[r²SCAN with semicore states] amorphous In-Ga-Zn-O (In:Ga:Zn = 1:4:1), O atom (bonded to 1 In and 2 Ga at 1.83 to 2.13 Å), quenched sample no. 6, free of defects (remark: such values missed their lab check; a learned potential made the glass): C_Q(¹⁷O) = 4.95 MHz
[rev-vdW-DF2] reaction Hf(CH3O)(MeCp)2(NH3)* → Hf(CH3O)(MeCp)2(NH2)* + H* on Hf/N-terminated HfN(100) (remark: this method missed its lab check): reaction barrier measured from the adsorbed reactant = 0.46 eV
[r²SCAN] interstitial H in the Si4O5N2/Si(001) interface region, 1.3 Å deep in the Si from interface 1, bonds to 1 N at charge +1 vs. 1 Si at charge -1 (remark: one site in one model; one charge is only metastable; its rebonding leaves an atom further out short of a bond; its depth differs with its charge; the same calculation in HSE06 missed its lab check): +1/0 trap level above the silicon valence band edge = 1.14 eV
[r²SCAN+rVV10] an α-In2Se3-type monolayer of AlInS2Se (S-Al-Se-In-S from the bottom), the polar form is the one with its fourfold metal below, in the reversed form with its fourfold metal above, on the polar form's lattice (remark: not checked against measurements): energy relative to the polar form = 148.70 meV per 5-atom cell, change in electrostatic potential from the vacuum below to the vacuum above = 1.561 V